PBEsol predicts that hexagonal TiZn₂ (#189) has a ΔEf of -0.2 eV atom⁻¹. HSE06 predicts that tetragonal Cd₅S₃Te₂ (#119) (-2.25% strain applied along the [001] axis) has a lattice parameter along the a axis of 4.413 Å, a lattice parameter c of 29.75 Å, a crystal density of 5.237 g/cc, a mean nearest-neighbour (NN) spacing of 2.643 Å, a shortest S–neighbor distance in the first coordination shell of 2.570 Å and a maximum distance from S to its first-shell neighbors of 2.584 Å. LDA (VWN) gives trigonal NbReS₃Se (#156) a near-Fermi-level density of states (DOS, window half-width ≈ 0.2 eV) of 0.822 states/eV per atom and a maximum spin magnetic moment on a single atom of 0.085 Bohr magnetons. PBEsol predicts that rhombohedral In₃Ga₂P₂Sb₃ (#160) (+0.5% strain applied along the [0001] axis) has an energy relative to the unstrained structure of 0.204 meV per atom and a longitudinal stress in uniaxial tension (+) or compression (−) of 0.456 GPa.